First-principles data

| Formula | Space group | Case | Theory | Remark | Result |
|---|---|---|---|---|---|
| C on Ga's site with added H near the interface of Al2O3 on GaN(0001) | - | 5.9 Å into the GaN from its (0001) gallium-face interface with Al₂O₃ (interface 1) | HSE06 | one site in one model; not checked against measurements | binding energy (positive if bound) relative to a free H atom (charge 0 before and after) 3.52 eV; binding energy (positive if bound) relative to a free H atom (Fermi level at the CBM of GaN) 3.47 eV |
| the gas-phase ligand exchange RuF5 + BCl3 → RuClF4 + BCl2F | - | - | ωB97M-V//ωB97X-D3(BJ) | not checked against measurements | reaction enthalpy at 298 K -121.1 kJ/mol; Gibbs energy of reaction at 100 °C and 1 bar -123.4 kJ/mol; Gibbs energy of reaction at 200 °C and 1 bar -124.1 kJ/mol; Gibbs energy of reaction at 300 °C and 1 bar -124.6 kJ/mol; Gibbs energy of reaction at 400 °C and 1 bar -125.2 kJ/mol |
| zircon-type O₄SiZr | - | substitutional ruthenium on the zirconium site | HSE06 | - | zero phonon line (hole capture at charge -2) 4.40 eV; relaxation energy (hole capture at charge -2) 0.77 eV; mean phonon energy (hole capture at charge -2) 85 meV; lower bound on the Huang Rhys factor (hole capture at charge -2) 9.0; classical barrier to nonradiative capture (hole capture at charge -2) 4.28 eV; emission peak if radiative (hole capture at charge -2) 3.63 eV |
| baddeleyite (O₂Zr) | - | substitutional lanthanum on the zirconium site next to substitutional niobium on the zirconium site, charge -1, spin 1/2, about C1 symmetry, nucleus: O with 1 Nb at 2.15 Å and 3 Zr at 2.16 to 2.27 Å, 2.15 Å from the atom with the most spin | DD-PBE0 on HSE06 geometries | - | isotropic ¹⁷O hyperfine coupling a 1.42 MHz; axial ¹⁷O hyperfine coupling b (A∥ = a + 2b) -3.04 MHz; quadrupole coupling eQVzz/h of ¹⁷O -1.03 MHz; net spin on the atom (in its Voronoi cell) 0.026 electrons |
| AlN | - | substitutional hafnium on the aluminum site next to substitutional titanium on the aluminum site, charge +1, spin 1/2, about Cs symmetry, nucleus: Al with 4 N at 1.86 to 1.89 Å, 3.24 Å from the atom with the most spin, mean of 2 alike | r2SCAN on HSE06 geometries | the isotropic part lacks core polarization | isotropic ²⁷Al hyperfine coupling a 6.17 MHz; axial ²⁷Al hyperfine coupling b (A∥ = a + 2b) 0.82 MHz |
| gaseous Nb(NEt2)3 | - | name: tris(diethylamido)niobium | G0W0@ωB97X-D3(BJ)//ωB97X-D3(BJ) | not checked against measurements | binding energy of occupied level 25 (counted from the highest, with levels of like energy grouped) 22.5 eV; binding energy of occupied level 26 (counted from the highest, with levels of like energy grouped) 24.1 eV; binding energy of occupied level 27 (counted from the highest, with levels of like energy grouped) 26.8 eV; binding energy of occupied level 28 (counted from the highest, with levels of like energy grouped) 37.9 eV |
| uncovered (0001) face of ruthenium | - | Ru atom (bonded to 5 O, and to 2 Ru of the surface) of intact adsorbed Ru(acac)3, at a coverage of 0.63/nm² | RPBE ΔSCF on r2SCAN+rVV10 geometries | its lab check passed, but had no case like this; partly dissociated, with a bond stretched by over 18%; less sure for a transition metal in a compound | core-level Ru 3d5/2 binding energy (from the Fermi level, calibrated to one measured line) 280.52 eV; core-level Ru 3d5/2 binding-energy shift (relative to the substrate's own line) 0.52 eV |
| gas-phase MeCp protonolysis MeCpPtMe3 + CH₃CH₂OH → Pt(CH₃CH₂O)(CH₃)₃ + MeCpH | - | MeCpH: 1-methylcyclopentadiene | ωB97M-V//ωB97X-D3(BJ) | this method missed its lab check on transition metals' reaction enthalpies | reaction enthalpy at 298 K 150.4 kJ/mol; Gibbs energy of reaction at 100 °C and 1 bar 140.3 kJ/mol; Gibbs energy of reaction at 200 °C and 1 bar 137.8 kJ/mol; Gibbs energy of reaction at 300 °C and 1 bar 135.2 kJ/mol; Gibbs energy of reaction at 400 °C and 1 bar 132.7 kJ/mol |
| orthorhombic CMo₂ | #60 | vacancy-mediated iron diffusion, substituting for Mo, with an Mo vacancy partner, cell setting a < c < b | RPBE on r2SCAN geometries | not checked against measurements | solute-vacancy binding energy (positive if they attract) 0.27 eV |
| amorphous In-Zn oxide (In:Zn = 1:2) | - | O atom (bonded to 1 In and 3 Zn; 3.82 Å from the defect) at an O vacancy (charge +2; the missing O was bonded to 2 In and 2 Zn; nearest metals Zn at 2.2 Å, Zn at 2.7 Å, In at 2.8 Å, In at 3.0 Å and Zn at 3.1 Å) | HSE06 on r2SCAN geometries | such values missed their lab check; a learned potential made the glass | quadrupole coupling C_Q of ¹⁷O -1.35 MHz |
| diamond (C) | - | oxygen on a lattice site next to tin on a lattice site, charge +1, spin 1/2, about Cs symmetry, nucleus: Sn with 1 O at 1.88 Å and 5 C at 1.88 to 2.58 Å, part of the defect, 2.61 Å from the atom with the most spin | DD-PBE0 on HSE06 geometries | - | net spin on the atom (in its Voronoi cell) 0.015 electrons |
| reaction Hf(N(CH3)2)2Cp(NH)* → Hf(N(CH3)2)Cp(NH)* + N(CH3)2* on Hf/N-terminated HfN(100) | - | - | rev-vdW-DF2 | this method missed its lab check | activation barrier from the adsorbed reactant 0.48 eV |